Crystal, Space group, System, Method, Remark, Result, experiment
HfZr₂Zn₃, I4/mmm, "ordered, space group I4/mmm, 67% unlike pairs", DFT-r2SCAN, -, heat of formation -0.3 eV per atom, -
Fe3PtNi4, C2/m, "-4.5% biaxial strain in the (010) plane, other dimensions held", DFT-HSE06, -, magnetic moment per atom 1.6 μB/atom, -
VMnFeMg, P4₂/mmc, -, DFT (LDA), doubtful: it includes the strain energy of another functional's geometry, ΔE vs. F-43m order 21.68 meV per atom, -
ZrPd₅In, P4/mmm, -, DFT-PBEsol, -, K0 152 GPa, -
YP, Pm-3m, -, DFT-r2SCAN, -, calculated density 4.745 g/cm^3; mean distance to the closest neighbouring atom 3.009 Å; lattice constant a 3.475 Å; mean distance d_avg of the 8 nearest atoms from the P site 3.009 Å, YP (Fm-3m): density = 4.32 g/cm³ (X-ray)
CsRbMgPb, Ama2, -, PET-MAD-S 1.6 (machine-learned potential), -, G_Hill 4.54 GPa; Young's modulus (Voigt–Reuss–Hill average) 11.57 GPa; Poisson's ratio (Voigt–Reuss–Hill average) 0.274; polycrystalline P-wave velocity 1.944 km/s; transverse sound velocity vt of the polycrystalline aggregate 1.084 km/s; Debye temperature ΘD from the average sound velocity 98.66 K, -
ordered Al₀.₇₅Ga₀.₂₅O, C2, +2% biaxial strain parallel to (001), DFT-r2SCAN, doubtful, average electron effective mass 0.88 m0, -
Co4Ga, I4/m, -2.4% biaxial strain in the (001) plane, DFT-r2SCAN, doubtful, orbital contribution to the magnetic moment of the most magnetic element 0.065 μB; energy relative to the unstrained structure 8.688 meV per atom; mean in-plane stress σ∥ (positive = tensile) -5.662 GPa, -